DFT results

platinum (111) surface, bare before adsorption, with 11.2 × 10¹⁴ I atoms/cm² adsorbed, 0.80 nm² surface cell by rev-vdW-DF2//r²SCAN+rVV10 (remark: a rebuilt layer, which a real surface needn't reach; r2SCAN+rVV10 missed its lab check on level shifts; r2SCAN+rVV10's magnetism here may be an artefact) -> WF 6.09 eV, work function change relative to the unmodified surface 0.16 eV
an adlayer of CH3 on Si-terminated CoSi2(111), 1.12 nm² cell by rev-vdW-DF2 (remark: the surface itself rearranges; the thin slab's top layer has slid) -> work function for an areal density of 8.1 adsorbates per nm² 4.17 eV, Bader net charge per adsorbed species (mean) at 8.1/nm² -0.65 e, work function for an areal density of 9.0 adsorbates per nm² 4.16 eV, Bader net charge per adsorbed species (mean) at 9.0/nm² -0.61 e, work function for an areal density of 9.9 adsorbates per nm² 4.17 eV, Bader net charge per adsorbed species (mean) at 9.9/nm² -0.58 e
surface-bound CHC on the (111) facet of copper, surface cell area 0.9 nm² by rev-vdW-DF2 -> work function for an areal density of 13.3 adsorbates per nm² 3.70 eV, Bader net charge per adsorbed species (mean) at 13.3/nm² -0.39 e
osmium [P63/mmc, #194], freestanding (11-20) thin film (t = 0.41 nm), 3-layer slab by PBEsol on rescaled r²SCAN geometries (remark: this method missed its lab check on elements' work functions) -> work function Φ 4.84 eV
adsorbed CN layer on the Si-terminated (210) surface of HfSi (lattice constants b < c < a), surface cell area 1.07 nm² by rev-vdW-DF2 (remark: the surface itself rearranges; at best metastable in rev-vdW-DF2) -> work function for an areal density of 9.4 adsorbates per nm² 7.16 eV, Bader net charge per adsorbed species (mean) at 9.4/nm² -1.06 e
NO adlayer on the Sc/Si-terminated ScSi(010) surface (c < a < b), surface cell area 1.16 nm² by rev-vdW-DF2 (remark: the surface itself rearranges; lies above a mixture of thinner and denser layers in rev-vdW-DF2; the program warned about an electronic state) -> work function for an areal density of 5.2 adsorbates per nm² 4.29 eV, Bader net charge per adsorbed species (mean) at 5.2/nm² -2.00 e
Ru [P63/mmc], free-standing 0.64 nm thick (0001) film, 3 atomic layers by RPBE on rescaled r²SCAN geometries (remark: this method missed its lab check on elements' work functions) -> work function Φ 4.77 eV
pseudomorphic V film on Ni(111), 2 ML by r²SCAN+rVV10 (remark: the program warned about an electronic state) -> WF 5.68 eV, nearest-neighbor distance from the first layer to substrate Ni 2.51 angstrom, mean Bader charge per first-layer atom 0.31 e, magnitude of the Hirshfeld spin population N↑ − N↓ per atom in the top layer 0.08 μB, top-layer d-band center, ε_d − E_F 0.70 eV
iridium [Fm-3m, #225], free-standing [100] NW (diameter 0.84 nm), 15 atoms per unit cell by RPBE on rescaled r²SCAN geometries (remark: this method missed its lab check on elements' work functions; the relaxation wasn't fully converged) -> work function Φ 4.83 eV
an adlayer of NH2 on Rh(211), 1.07 nm² cell by rev-vdW-DF2 (remark: the surface itself rearranges; at best metastable in rev-vdW-DF2) -> work function for an areal density of 17.8 adsorbates per nm² 3.57 eV, Bader net charge per adsorbed species (mean) at 17.8/nm² -0.30 e
pseudomorphic Mo on a WS2 monolayer, 3 ML by r²SCAN+rVV10 -> WF 4.21 eV, nearest-neighbor distance from the first layer to substrate S 2.39 angstrom, mean Bader charge per first-layer atom 0.42 e, magnitude of the Hirshfeld spin population N↑ − N↓ per atom in the top layer 0.00 μB, top-layer d-band center, ε_d − E_F 0.09 eV
bare Mo(110) slab, full inhibitor layer of pivalic acid (bound by tBuCOOH → C5H9O* + O* + ½ H2), in-plane cell area 1.54 nm², areal density of 2.6 molecules/nm² by r²SCAN+rVV10 (remark: the first product reacted further) -> electron work function 3.79 eV
one Pb atom on a perfect, vacancy-free 1H-NbS2 ML sheet (freestanding), adsorbed state, 48-atom supercell of the sheet by rev-vdW-DF2 -> adatom-side work function 5.23 eV
pseudomorphic Pt film on Os(0001), 1 ML by r²SCAN+rVV10 -> WF 5.37 eV, nearest-neighbor distance from the first layer to substrate Os 2.79 angstrom, mean Bader charge per first-layer atom -0.18 e, magnitude of the Hirshfeld spin population N↑ − N↓ per atom in the top layer 0.00 μB, top-layer d-band center, ε_d − E_F -2.77 eV
pseudomorphic Au film on Rh(110), 3 ML by r²SCAN+rVV10 (remark: the slab's magnetism may be an artefact) -> WF 5.16 eV, nearest-neighbor distance from the first layer to substrate Rh 2.79 angstrom, mean Bader charge per first-layer atom -0.11 e, magnitude of the Hirshfeld spin population N↑ − N↓ per atom in the top layer 0.00 μB, top-layer d-band center, ε_d − E_F -3.47 eV
titanium disilicide [Fddd, #70], freestanding (001) thin film (t = 0.64 nm), 3-atomic-layer slab with an ordered overlayer of 5.1 H atoms per nm² adsorbed on its upper surface, axes chosen so that a < b < c by r2SCAN meta-GGA (remark: this method missed its lab check on elements' work functions) -> average work function of the top and bottom surfaces 3.98 eV
(111) facet of Al3Sc, Al/Sc-terminated, with adsorbed CN, surface cell area 1.16 nm² by rev-vdW-DF2 (remark: the surface itself rearranges; at best metastable in rev-vdW-DF2; may be far too high, as forms that rebuild the surface were set aside) -> work function for an areal density of 10.3 adsorbates per nm² 6.33 eV
pseudomorphic Re film on Cu(110), 3 ML by r²SCAN+rVV10 -> WF 4.94 eV, nearest-neighbor distance from the first layer to substrate Cu 2.64 angstrom, mean Bader charge per first-layer atom 0.04 e, magnitude of the Hirshfeld spin population N↑ − N↓ per atom in the top layer 0.00 μB, top-layer d-band center, ε_d − E_F -0.95 eV
pseudomorphic Al film on Mo(100), 3 ML by r²SCAN+rVV10 (remark: the slab's magnetism may be an artefact) -> WF 4.62 eV, nearest-neighbor distance from the first layer to substrate Mo 2.66 angstrom, mean Bader charge per first-layer atom 0.82 e, magnitude of the Hirshfeld spin population N↑ − N↓ per atom in the top layer 0.00 μB
pseudomorphic Nb film on Mo(100), 2 ML by r²SCAN+rVV10 (remark: the slab's magnetism may be an artefact) -> WF 4.08 eV, nearest-neighbor distance from the first layer to substrate Mo 2.75 angstrom, mean Bader charge per first-layer atom 0.36 e, magnitude of the Hirshfeld spin population N↑ − N↓ per atom in the top layer 0.23 μB, top-layer d-band center, ε_d − E_F 0.57 eV
ruthenium monoaluminide [Pm-3m, #221], freestanding (110) thin film (t = 0.63 nm), 3 atomic layers thick, top surface covered by an ordered nitrogen overlayer at 7.9 atoms nm⁻² by RPBE on rescaled r²SCAN geometries (remark: this method missed its lab check on elements' work functions) -> average work function of the top and bottom surfaces 5.07 eV
an adlayer of CH on Mo/N-terminated β-Mo2N(001), 1.08 nm² cell by rev-vdW-DF2 -> work function for an areal density of 0.9 adsorbates per nm² 4.10 eV, Bader net charge per adsorbed species (mean) at 0.9/nm² -1.00 e, work function for an areal density of 3.7 adsorbates per nm² 3.82 eV, Bader net charge per adsorbed species (mean) at 3.7/nm² -1.05 e, work function for an areal density of 5.6 adsorbates per nm² 3.65 eV, Bader net charge per adsorbed species (mean) at 5.6/nm² -1.08 e
NO adlayer on the Si-terminated IrSi(011) surface (axes b < a < c), surface cell area 1.57 nm² by rev-vdW-DF2 (remark: the program warned about an electronic state) -> work function for an areal density of 10.2 adsorbates per nm² 5.92 eV, Bader net charge per adsorbed species (mean) at 10.2/nm² -0.43 e
niobium monoarsenide [I41md, #109], freestanding (001) thin film (t = 0.59 nm), 4-atomic-layer slab, asymmetrically terminated, topmost layer Nb by r2SCAN meta-GGA (remark: this method missed its lab check on elements' work functions; magnetic here, unlike the bulk, perhaps spuriously) -> average work function of the top and bottom surfaces 4.52 eV
an adlayer of atomic N on Al-terminated Al3Ti(110), 1.4 nm² cell by rev-vdW-DF2 -> work function for an areal density of 0.7 adsorbates per nm² 4.26 eV, Bader net charge per adsorbed species (mean) at 0.7/nm² -2.00 e
I* adlayer on a tetragonal MoSi2(110) slab (Mo/Si termination), surface cell area 1.25 nm² by rev-vdW-DF2 (remark: the surface itself rearranges) -> work function for an areal density of 8.0 adsorbates per nm² 4.84 eV, Bader net charge per adsorbed species (mean) at 8.0/nm² -0.28 e
AlIr [Pm-3m, #221], freestanding (110) thin film (t = 0.85 nm), 4-layer slab by PBEsol on rescaled r²SCAN geometries (remark: this method missed its lab check on elements' work functions) -> work function Φ 5.17 eV
pseudomorphic Ta film on Pd(110), 1 ML by r²SCAN+rVV10 (remark: the program warned about an electronic state; the slab's magnetism may be an artefact) -> WF 4.06 eV, nearest-neighbor distance from the first layer to substrate Pd 2.58 angstrom, mean Bader charge per first-layer atom 0.93 e, magnitude of the Hirshfeld spin population N↑ − N↓ per atom in the top layer 0.67 μB, top-layer d-band center, ε_d − E_F 0.32 eV
Ag [Fm-3m], free-standing 1.31 nm diameter [111] nanowire, 55 atoms per repeat by RPBE on rescaled r²SCAN geometries (remark: this method missed its lab check on elements' work functions) -> work function Φ 4.00 eV
pseudomorphic Pt on a WS2 monolayer, 1 ML by r²SCAN+rVV10 -> WF 5.12 eV, nearest-neighbor distance from the first layer to substrate S 2.22 angstrom, mean Bader charge per first-layer atom -0.03 e, magnitude of the Hirshfeld spin population N↑ − N↓ per atom in the top layer 0.63 μB, top-layer d-band center, ε_d − E_F -2.07 eV
TaN [P-6m2], free-standing 0.44 nm diameter [0001] nanowire, 4 atoms per repeat, as Ta2N2 by PBEsol on rescaled r²SCAN geometries (remark: this method missed its lab check on elements' work functions) -> work function Φ 4.65 eV
(110) facet of RhAl, Al/Rh-terminated, with adsorbed NH3, surface cell area 1.01 nm² by rev-vdW-DF2 -> work function for an areal density of 1.0 adsorbates per nm² 4.13 eV, Bader net charge per adsorbed species (mean) at 1.0/nm² -0.05 e, work function for an areal density of 2.0 adsorbates per nm² 3.45 eV, Bader net charge per adsorbed species (mean) at 2.0/nm² 0.11 e, work function for an areal density of 3.0 adsorbates per nm² 3.04 eV, Bader net charge per adsorbed species (mean) at 3.0/nm² 0.01 e